First-principles data

amorphous InGaZnO4 of low density (5.53 g/cm³), In atom (with a share of the trapped electrons; neighbours O at 2.12, 2.21, 2.24 and 2.42 Å; nearest metal In at 2.77 Å; 4.03 Å from the defect) at interstitial H (charge -1; as a hydroxyl; nearest metals Zn at 2.4 Å, Zn at 2.4 Å, Ga at 2.5 Å, In at 2.9 Å and Ga at 2.9 Å) by r2SCAN meta-GGA (remark: not checked against measurements; a learned potential made the glass; metals trap two of the electrons, and in HSE06 such forms are almost never as stable as charge +1; includes a lasting rearrangement of the glass; without the cell's charged background, about 0.2 eV higher per unit of positive charge; with the core hole its sign may differ) -> initial-state In 1s core-level binding energy shift relative to the In average in the defect-free film 0.36 eV, initial-state ΔBE(In 1s) vs. the same atom without the defect 0.45 eV